Crystal	System	Functional	Remark	Result
α-cristobalite SiO2(101) with 4.9 single silanols per nm²	C atom (in C5H13OSi; bonded to 3 H and C; one of 2 alike) of the adsorbed product of the step O-SiMe2(NMe2)* + iPrOH → O-SiMe2(OiPr)* + HNMe2 (earlier: SiMe2(NMe2)2 binds at O-H and loses NMe2 as HNMe2), coverage 0.61 per nm²	r2SCAN ΔSCF on r2SCAN+rVV10 geometries	its lab check passed, but had no case like this; the product may have lower forms	core-level C 1s binding energy (from the vacuum level of the adsorbate-free surface, calibrated to one measured line) 290.52 eV
clean Ru(0001)	C atom (in C5H4; bonded to H and 2 C, and to Ru of the surface; C-C 1.41 to 1.47 Å, C-surface Ru 2.46 Å; one of 2 alike) of the adsorbed product of the step C5H5* → C5H4* + H* (earlier: Cp is adsorbed alone), adsorbed at an areal density of 0.99/nm²	r2SCAN ΔSCF on r2SCAN+rVV10 geometries	its lab check passed, but had no case like this; the product may have lower forms	core-level C 1s binding energy (from the Fermi level, calibrated to one measured line) 284.06 eV